Calculated properties

| Crystal | Space group | Theory | Remark | Result |
|---|---|---|---|---|
| AgNi$_2$AlO$_4$ | I-42m, #121 | r²SCAN+rVV10 | - | mean atomic volume 11.5 A^3/atom |
| SrAgIn | Imm2 | DFT-HSE06 | - | mean density of states in a window of roughly ±0.4 eV centred on E$_F$ 0.452 states/eV per atom |
| HgZnTe$_2$ | P-4m2, #115 | Stillinger-Weber (force field) | - | wavenumber of the lowest-lying optical phonon at the Brillouin zone centre (negative if imaginary) 39.40 cm-1 |
| MoFeIr$_2$ | I-4m2, #119 | DFT-r2SCAN | without LO-TO splitting | maximum zone-center phonon frequency (no LO-TO splitting) 202 cm-1 |